{"compound": "CoCu₃Al", "space_group": "I4mm", "system": "(110) surface plane, film 5.6 angstroms in thickness", "method": "r2SCAN", "electron work function [eV]": 4.53}
{"compound": "TiPtNiZn", "space_group": "I-4m2", "system": "neutral Ti_Zn center, calculated in a cell of 32 atoms", "method": "PBEsol", "remark": "doubtful: the average over energy may be far from the value at the Fermi level itself, and can even change the other way", "D(E) averaged from about 0.4 eV below to about 0.4 eV above EF [states/eV per atom]": 0.645}
{"compound": "HfZr₂", "space_group": "P6/mmm", "system": "neutral Zr_Hf center, 36-atom supercell, Zr-rich conditions", "method": "HSE06", "remark": "doubtful: it includes the strain energy of another functional's geometry", "formation energy E_f [eV]": 0.00}
{"compound": "FePt₂Ni", "space_group": "P4/mmm", "system": "Cd_Ni center, 12.5% Cd doping", "method": "OFR2", "D(E) averaged from about 0.4 eV below to about 0.4 eV above EF [states/eV per atom]": 0.824, "spin polarization P close to the Fermi level [%]": -55.54, "M_tot per cell [Bohr magnetons]": 37.52, "maximum site-projected spin moment [Bohr magnetons]": 3.240}
{"compound": "Hf₄TaSe₁₀", "space_group": "C2/m", "system": "neutral Hᵢ center, calculated in a cell of 30 atoms", "method": "r2SCAN+rVV10", "D(E) averaged from about 0.4 eV below to about 0.4 eV above EF [states/eV per atom]": 0.197}
{"compound": "IrPt₂CuAl₈", "space_group": "C222", "system": "neutral Al_Pt center (next to 8 Al and 2 Ir), calculated in a cell of 36 atoms", "method": "r2SCAN", "mean radial shift ⟨Δr⟩ of the defect's first neighbours (negative if inward) [Å]": 0.076, "max. displacement of host atoms [Å]": 0.238}
{"compound": "MgYNi₂Si₂", "space_group": "P-3m1", "system": "(10-10) surface plane, film 17.4 angstroms in thickness", "method": "SCAN+rVV10", "remark": "doubtful: it includes the strain energy of another functional's geometry", "surface energy per unit area [J/m2]": 2.25}
{"compound": "Sr₂MgRhO₆", "space_group": "I4/m", "method": "HSE06", "remark": "not the ground state", "D(E) averaged from about 0.4 eV below to about 0.4 eV above EF [states/eV per atom]": 0.029, "spin polarization P close to the Fermi level [%]": -99.20, "maximum site-projected spin moment [Bohr magnetons]": 1.456}